DFT results

Within DFT-r2SCAN, Nb2ZnSr3O9 (P-3m1) is found to have a r2SCAN work of adhesion to Pd(001) of 1.32 J m-2.